Simulation summary

VSeO₄ (No. 14), Cl substitutional on O (next to 1 Se and 1 V), 6.25% Cl doping
functional: SCAN
net spin magnetic moment per cell: 5 μB
largest local magnetic moment (spin contribution): 1.403 μB

α-lead(II) oxide (No. 129), ultrathin sheet, 4 layers thick
functional: r²SCAN
ionization potential: 4.3 eV

BaAl₄ (No. 139), neutral vacancy on the Al sublattice (5-fold site), biaxially strained by +1.5% in the (001) plane, supercell of 25 atoms, aluminum-rich
functional: DFT-LDA
E_form: 1.4 eV

zinc oxide, (10-10)-oriented film, ~14 Å thick
functional: r²SCAN
E_vac − E_CBM: 4.8 eV